[HSE06] AlN (P63mc), Ni migration by the interstitial mechanism, wurtzite, charge 0: 2D migration barrier in the (0 0 1) plane = 0.91 eV